Computed values

Calculations on cubic cesium metatantalate with PET-OMat-S (machine-learned potential) yield a cell volume per atom of 14.2 Å^3/atom.
With PBEsol, we obtain for tetragonal Ir<sub>7</sub>PdSi<sub>4</sub> (#121) a cell volume per atom of 14.6 Å^3/atom.
With HSE06, we obtain for tetragonal titanium monosilicide (#123) a cell volume per atom of 14.2 Å^3/atom.
Calculations on Cs4ZnP2 (R-3m) with MACE-MPA-0+D3(BJ) (machine-learned potential) yield a cell volume per atom of 40.6 Å^3/atom.